Calculated properties

PBE gives a (110)-oriented surface of orthorhombic tridymite (silicon dioxide) (C2221) (8.8 Å thick film) an electron affinity of 4.5 eV. Experimentally, SiO2 (phase not stated) has an electron affinity of 0.9 eV.